DFT results

compound & case & method & remark & electric quadrupole interaction constant C_Q(⁶⁷Zn) [MHz] \\
\hline
InGaZnO$_4$ with an amorphous structure & Zn atom (bonded to 4 O; 3.72 Å from the defect) at interstitial H (charge -1; as H on metal; nearest metals Zn at 1.7 Å, Zn at 1.7 Å, Zn at 2.6 Å, Zn at 2.8 Å and Zn at 3.3 Å) & HSE06 on r2SCAN geometries & such values missed their lab check; a learned potential made the glass; usually not the lowest form at this charge; includes a lasting rearrangement of the glass & 34.1 \\